Calculated properties

TlMnAlF₆ in P312 | MS1 | largest local spin magnetic moment μ_spin 4.629 Bohr magnetons